Calculated properties

Ba6OSe3S2 (space group No. 12) / r²SCAN+rVV10 / conduction-band effective mass: 0.45 m_e
Ce4B4I5 (space group C2/m) / r²SCAN+rVV10 / conduction-band effective mass: 0.27 m_e
C20H15N2OP (space group No. 2) / r²SCAN+rVV10 / conduction-band effective mass: 17.00 m_e
Gd6WO12 (space group No. 148) / r2SCAN / conduction-band effective mass: 9.90 m_e
Be2C (beryllium carbide) (space group No. 225) / r2SCAN / conduction-band effective mass: 0.30 m_e
C18H15N3O (space group No. 4) / r²SCAN+rVV10 / conduction-band effective mass: 6.30 m_e
PuHBr2 (space group No. 194) / r²SCAN+rVV10 / conduction-band effective mass: 29.00 m_e
C18H26N4O10S2 (space group No. 2) / r²SCAN+rVV10 / conduction-band effective mass: 6.00 m_e